Calculated properties

Within GGA-PBEsol, In2AlGaAsSb3 in Amm2, No. 38 (+1.8% shear strain between [001] and [010]) is found to have a strain-induced change in total energy of 0.971 meV per atom and a stress in shear of 0.570 GPa.